Relaxed structures from a DFT study of an As vacancy near the interface of Al2O3 on In-terminated InAs(001)

They can include metastable forms and reference structures, such as a clean host or a free molecule. Learned potentials proposed many of the starting structures, and made any amorphous part.

A periodic cell (Al124As79H4In96O208, charge -3), relaxed in HSE06:
511
Lattice="12.2171 12.2171 0 -12.2171 12.2171 0 -0.1269 -0.2775 28.9809" pbc="T T T"
In 3.323 5.461 0.027
In 3.292 17.692 0.026
In -9.525 12.381 0.309
In 2.674 12.367 0.334
In -5.866 8.73 0.467
In 6.308 8.806 0.515
In -0.246 8.969 0.507
In -3.224 6.142 0.583
In 9.271 11.826 0.625
In 6.145 15.196 0.551
In -3.294 18.366 0.585
In -0.287 21.262 0.57
In -2.899 11.758 0.658
In -6.061 15.247 0.688
As 1.417 4.195 1.442
As 1.407 16.436 1.469
As 4.473 19.56 1.642
As 4.474 7.336 1.654
As 1.451 10.561 1.792
As 4.39 13.716 1.844
As 1.475 22.805 1.804
As -1.462 13.546 1.898
As 10.761 13.566 1.879
As -7.818 13.689 1.866
As -4.783 10.577 1.983
As 7.431 10.63 1.996
As -1.571 7.421 2.126
As 7.541 16.788 2.069
As -1.606 19.634 2.108
As -4.661 16.817 2.181
In 3.015 8.966 3.224
In 3.036 21.197 3.23
In 2.866 3.004 3.34
In 0.096 5.791 3.257
In 2.874 15.237 3.35
In 9.168 15.169 3.344
In 0.07 18.028 3.271
In 9.046 9.054 3.442
In -6.292 12.142 3.429
In 5.898 12.179 3.429
In -3.05 15.13 3.385
In 5.907 6.07 3.523
In -3.153 9.051 3.456
In 0.03 12.061 3.464
In 5.938 18.27 3.473
In 0.042 24.305 3.454
As 1.506 7.443 4.799
As 7.58 13.647 4.843
As 1.512 19.678 4.792
As -1.511 4.431 4.892
As 4.399 4.456 4.934
As -7.742 10.506 4.886
As 4.453 10.514 4.858
As -1.587 10.573 4.935
As -4.653 13.622 4.879
As 1.488 13.652 4.943
As -1.502 16.628 4.897
As 4.431 16.691 4.924
As -1.581 22.799 4.9
As -4.695 7.546 4.961
As 7.511 7.566 4.966
As -10.72 13.649 4.962
In -3.095 5.996 6.398
In -0.053 8.959 6.374
In 2.981 12.067 6.429
In 9.071 12.096 6.409
In -6.204 15.15 6.404
In 6.051 15.167 6.385
In -3.117 18.182 6.357
In -0.05 21.2 6.356
In -0.078 2.908 6.477
In 2.948 6.007 6.486
In -6.163 9.087 6.498
In 6.008 9.086 6.474
In -9.201 12.078 6.452
In -3.127 12.112 6.463
In -0.077 15.107 6.5
In 2.967 18.242 6.473
As 1.424 10.537 7.898
As 4.56 13.6 7.893
As -4.674 16.694 7.89
As 7.568 16.695 7.918
As -1.609 19.712 7.892
As 1.455 22.747 7.91
As 1.42 4.457 7.987
As -1.618 7.529 7.968
As 4.521 7.515 7.968
As -4.639 10.603 8.016
As 7.555 10.599 7.971
As -7.667 13.602 7.977
As -1.63 13.626 8.004
As 10.579 13.61 7.955
As 1.446 16.687 7.958
As 4.545 19.735 7.978
In 2.998 9.079 9.438
In 3.026 15.139 9.409
In -0.1 24.265 9.431
In -0.141 5.957 9.509
In -9.166 9.092 9.47
In -0.106 12.021 9.499
In 6.034 12.119 9.521
In -9.234 15.142 9.475
In -3.199 15.195 9.495
In 9.058 15.16 9.472
In -6.187 18.171 9.498
In -0.147 18.164 9.473
In 6.072 18.205 9.527
In -3.157 21.209 9.454
In -3.054 9.14 9.589
In -6.094 12.169 9.599
As 1.502 19.691 10.841
As 1.459 7.519 10.873
As 1.489 13.623 10.866
As 1.404 1.384 10.957
As -4.605 7.517 11.025
As -7.698 10.631 11.036
As 4.478 10.611 11.004
As 7.549 13.676 11.037
As -7.726 16.641 11.024
As 4.535 16.611 10.992
As -1.639 16.657 11.025
As -4.665 19.696 11.024
As -1.615 22.749 10.952
As -1.651 4.395 11.065
As -4.578 13.688 11.135
As -1.679 10.758 11.176
In 0.008 21.193 12.35
In 2.901 5.993 12.442
In 0.031 9.133 12.366
In -0.383 14.699 12.434
In 2.875 18.095 12.428
In 5.955 9 12.501
In -6.085 9.124 12.542
In 9.086 12.086 12.477
In -9.235 12.209 12.539
In 2.907 12.157 12.516
In -0.116 2.827 12.573
In -3.092 6.012 12.614
In 6 15.127 12.649
In -6.172 15.182 12.632
In -3.166 18.151 12.608
In -2.669 12.913 13.015
As 4.384 19.739 13.832
As -1.351 7.505 13.867
As 7.469 10.634 13.926
As -4.515 10.832 13.851
As 1.283 16.477 13.876
As -1.404 19.679 13.876
As 1.428 22.774 13.929
As 1.415 4.421 14.012
As 4.261 7.601 13.981
As 1.242 10.801 13.994
As 10.651 13.433 14.178
As -7.705 13.567 14.182
As 4.439 13.589 14.178
As 7.469 16.753 14.181
As -4.746 16.74 14.26
In -2.959 9.195 15.144
In -3.002 21.35 15.125
In -3.549 14.468 15.245
In 8.755 14.794 15.368
In 3.204 3.213 15.49
In 5.714 6.039 15.543
In -9.269 9.116 15.478
In 2.826 9.417 15.451
In 3.099 15.475 15.461
In 0.003 18.089 15.488
In -0.031 5.968 15.565
In 5.682 18.228 15.555
H -3.979 19.929 15.635
H -3.903 7.739 15.669
In -6.242 11.745 15.677
In 5.871 11.874 15.7
In -0.186 23.853 15.677
In -0.686 11.902 15.797
O 7.206 13.525 16.001
O -7.492 10.05 16.131
O -5.24 13.543 16.083
O 4.678 10.092 16.169
O -1.232 22.122 16.248
O -1.202 9.742 16.267
O 4.018 4.957 16.425
O 3.972 17.203 16.415
O -1.274 17.389 16.822
O -1.31 5.183 16.866
O -5.843 7.525 16.853
O 6.355 7.582 16.857
O 1.384 18.909 16.95
O 1.41 6.656 17.008
O 3.753 19.874 17.124
Al -7.073 8.712 17.208
Al 5.079 8.724 17.236
O -4.037 9.821 17.249
O 8.293 9.828 17.246
O -11.059 12.279 17.219
O 1.165 12.285 17.221
O 2.405 2.606 17.348
O -3.316 14.8 17.318
O 2.379 14.837 17.319
O 3.763 7.606 17.371
O 8.937 14.862 17.417
Al 3.049 5.999 17.502
Al 7.91 8.096 17.547
O 1.796 9.607 17.47
Al 3.013 18.271 17.502
O 1.741 21.827 17.453
Al -4.293 8.077 17.55
O -2.516 19.956 17.592
O -2.528 7.724 17.714
Al -2.433 18.183 17.749
O -0.734 1.826 17.818
Al -5.023 13.507 17.817
Al 7.265 13.548 17.764
O -0.749 14.06 17.798
O -4.055 17.529 17.806
Al -1.498 21.4 17.828
Al 0.945 1.678 17.934
O -4.061 5.311 17.895
Al -2.439 5.964 17.853
Al -1.444 9.128 17.86
O 6.007 12.274 17.916
Al 0.93 13.875 17.896
O -6.195 12.185 18.019
Al 1.416 8.045 18.122
Al 1.329 20.266 18.097
Al 1.839 11.153 18.346
Al -10.382 11.122 18.365
O -3.573 12.639 18.434
O 8.669 12.667 18.445
Al -3.585 10.911 18.52
Al 8.664 10.944 18.522
Al -4.003 15.939 18.456
Al -3.995 3.741 18.586
O 5.672 9.608 18.609
Al -2.256 13.946 18.64
O -6.645 9.534 18.659
Al 9.996 13.959 18.706
O -5.499 14.981 18.735
O 6.733 14.972 18.733
O -1.819 10.604 18.791
O 10.423 10.645 18.796
O -0.181 8.406 18.907
O 3.403 11.467 18.934
Al 2.914 15.354 18.936
O 2.61 17.1 18.921
O -0.23 20.657 18.879
Al 2.952 3.144 18.966
O 2.633 4.889 18.955
Al -7.165 11.174 19.017
Al 5.08 11.229 18.969
O -8.835 11.465 18.95
O -4.742 7.718 19.267
O 7.523 7.718 19.278
O 2.389 19.586 19.326
O -6.693 17.335 19.448
O 5.519 17.333 19.396
O 2.292 7.4 19.491
O -2.2 18.142 19.492
O 1.615 2.132 19.603
O -2.215 5.86 19.604
O 1.583 14.346 19.575
O -3.014 15.239 19.779
O -2.972 3.032 19.863
Al -5.821 6.472 19.892
Al 6.365 6.513 19.886
O 8.029 10.223 19.949
O -11.447 11.515 19.867
O 0.761 11.517 19.86
O -4.203 10.18 19.96
Al 5.766 15.742 20.002
Al -6.399 15.752 20.046
Al -1.046 11.491 20.115
Al 11.183 11.495 20.142
O -7.974 14.856 20.093
O 4.207 14.857 20.058
Al -5.667 9.104 20.19
Al 6.554 9.172 20.183
O -1.621 13.134 20.264
O 10.629 13.138 20.297
O 0.213 18.392 20.324
Al 1.961 5.74 20.43
O 0.212 6.127 20.427
O -6.946 7.757 20.442
O 5.271 7.827 20.4
Al 1.93 17.936 20.387
O -0.703 15.608 20.489
Al -1.105 17.258 20.523
Al -0.593 20.031 20.535
Al 3.56 20.113 20.53
O -0.647 3.352 20.565
Al -1.09 4.986 20.594
Al -0.54 7.801 20.563
Al 3.559 7.919 20.578
O 5.553 10.839 20.743
O -6.682 10.757 20.784
Al -3.152 18.843 20.842
Al -3.103 6.546 21.01
O -2.297 8.102 21.038
Al 0.816 15.018 21
O -2.331 20.389 20.959
Al 0.892 2.797 21.062
O -9.23 9.401 21.241
O -4.753 18.295 21.228
O -4.742 6.046 21.267
O 3.028 9.448 21.261
Al -2.139 14.593 21.303
Al -2.098 2.362 21.373
Al -3.295 9.698 21.422
Al 8.908 9.747 21.426
Al -10.674 12.142 21.388
Al 1.523 12.187 21.365
O 3.158 6.486 21.533
O -1.623 10.522 21.503
O 10.588 10.545 21.524
O 6.602 15.815 21.537
O 1.676 16.463 21.529
O 3.073 18.726 21.503
O 1.782 4.225 21.582
O -8.922 12.3 21.628
O 3.277 12.354 21.606
Al -7.981 13.859 21.639
O -5.508 15.78 21.58
O -6.293 13.282 21.664
O 5.912 13.383 21.744
Al 4.218 13.92 21.655
O -4.847 8.758 21.942
O 7.359 8.807 21.924
Al -8.139 10.642 21.934
Al 4.104 10.735 21.878
O -2.119 17.735 21.87
O 0.283 20.491 21.942
O -2.097 5.386 22.001
O 0.33 8.292 21.964
O 0.857 1.387 22.109
O 0.793 13.631 22.077
Al -5.628 11.703 22.221
O -3.953 11.129 22.345
Al 6.608 11.841 22.278
O -3.452 13.862 22.302
O 8.79 13.854 22.308
O 0.846 10.96 22.424
O 8.253 11.167 22.364
O 0.851 23.136 22.439
Al 1.688 9.384 22.488
Al 1.65 21.528 22.486
Al -5.135 14.364 22.598
Al -5.23 5.081 22.696
Al 7.139 14.549 22.712
Al -5.102 17.344 22.682
O -8.362 14.926 22.935
O 3.66 14.978 22.895
O -1.279 15.195 22.924
O -1.186 2.98 23.015
Al 4.105 6.403 22.98
O -6.88 17.365 23.027
O 5.215 17.364 23.032
Al 3.996 18.624 22.974
Al -0.787 10.772 23.059
Al -0.788 22.971 23.078
O -7.372 7.873 23.246
O -6.857 10.918 23.176
O 5.355 10.991 23.158
O 4.861 7.912 23.257
Al 1.479 16.776 23.311
Al 1.691 4.562 23.38
Al -5.651 8.086 23.379
Al 6.574 8.159 23.375
Al -3.237 12.393 23.414
Al 8.993 12.416 23.44
O 0.112 17.819 23.405
O -4.126 3.929 23.486
O 0.308 5.606 23.451
O -1.374 12.428 23.477
O 10.876 12.424 23.504
O -3.755 16.536 23.517
Al -1.42 4.95 23.624
O -9.208 10.375 23.596
O 2.99 10.451 23.606
Al -0.177 13.926 23.622
Al -1.783 17.145 23.568
Al -0.102 1.668 23.657
Al 0.126 7.476 23.791
O 1.829 8.27 23.808
O -5.046 12.777 23.778
O 7.212 12.84 23.831
Al 0.007 19.632 23.795
O 1.798 20.415 23.808
O -4.925 6.534 23.946
Al -7.384 15.928 23.932
Al 4.644 15.937 23.931
O -4.941 18.836 23.929
O 2.803 17.763 24.038
O 2.978 5.599 24.107
O -0.689 9.414 24.17
O 6.059 14.947 24.235
O -5.838 15.033 24.192
O -0.711 21.58 24.154
O 1.173 3.131 24.278
O -1.587 6.736 24.259
O 1.036 15.356 24.258
O -1.758 18.931 24.286
Al -7.957 11.275 24.446
Al 4.248 11.34 24.429
O -5.599 9.033 24.945
O -3.275 11.335 24.941
O 6.601 9.081 24.967
O 8.961 11.325 24.951
Al 2.638 9.23 25.062
O -7.751 12.862 25.055
O 4.463 12.894 25.108
Al -3.9 15.818 25.115
Al 2.658 21.355 25.054
O 0.652 0.89 25.236
Al -3.858 3.626 25.167
O 0.572 13.142 25.243
O -2.155 4.233 25.268
Al -5.7 13.456 25.33
Al 6.427 13.512 25.336
O -2.172 16.357 25.342
Al -4.705 10.431 25.506
Al 7.498 10.488 25.53
O 4.517 4.39 25.573
O 4.43 16.739 25.583
O 0.462 7.598 25.684
Al 3.327 18.153 25.728
Al -4.983 18.569 25.696
O 0.411 19.755 25.677
Al 3.695 6.033 25.789
Al -4.863 6.382 25.753
O 3.485 7.855 25.826
O -7.987 10.101 25.763
O 4.235 10.183 25.755
O 3.557 19.937 25.784
Al 1.361 2.441 25.878
Al -0.216 9.312 25.891
O -4.032 14.21 25.914
O 8.143 14.247 25.92
Al 1.284 14.688 25.862
Al -0.243 21.463 25.88
Al -1.686 6.904 25.986
O 1.433 10.217 26.01
Al -1.89 19.08 26
O 1.44 22.354 25.985
Al -7.003 8.401 26.126
Al 5.152 8.483 26.07
O -4.961 4.612 26.174
O 5.592 6.758 26.248
O -5.761 11.686 26.192
O 6.455 11.742 26.229
O -4.987 16.817 26.159
O -3.401 7.066 26.434
O -0.842 10.94 26.449
Al -11.526 11.757 26.406
Al 0.659 11.82 26.426
O -0.819 23.111 26.425
O -6.333 6.857 26.513
Al -2.526 11.186 26.547
O -3.594 19.302 26.472
Al 9.716 11.16 26.553
Al -8.106 13.539 26.639
Al 4.082 13.587 26.676
O -6.557 14.366 26.716
O 2.732 14.56 26.728
Al -1.285 4.058 26.817
O 5.618 14.449 26.798
O -9.451 14.509 26.806
Al -6.541 16.14 26.784
Al 5.639 16.254 26.752
O -1.565 20.629 26.84
O -1.45 8.431 26.902
O -3.762 9.932 26.903
O 8.413 9.983 26.942
Al -1.324 16.252 26.859
O 0.193 3.12 26.977
O -0.685 5.71 26.953
O 0.193 15.39 27.025
O -0.873 17.951 27.043
O 2.461 5.705 27.071
Al 0.891 6.623 27.111
Al -7.088 10.925 27.093
Al 5.124 10.964 27.103
O 2.242 17.886 27.093
Al 0.698 18.839 27.166
Al -3.495 14.013 27.632
Al 8.728 14.004 27.602
Al -3.075 8.54 27.723
O -6.684 9.352 27.695
O 5.528 9.352 27.668
O -8.156 12.116 27.749
O -2.782 12.404 27.734
O 9.518 12.431 27.697
Al -3.139 20.79 27.746
O 4.05 12.15 27.778
O -2.143 2.904 27.85
O -2.13 15.097 27.931
O -11.261 12.548 27.992
O 0.954 12.597 28.014
H -2.848 5.111 28.117
H -3.101 17.256 28.116
O -7.166 16.451 28.404
O 5.008 16.5 28.392
O 0.983 7.538 28.547
O 0.881 19.84 28.527
In -0.256 2.055 28.775
In -0.237 14.312 28.829
O -4.171 7.699 28.878
O 7.59 13.833 28.875
O -4.677 13.936 28.861
O -4.226 19.955 28.917
O -2.188 21.946 28.941
O -2.163 9.686 28.961
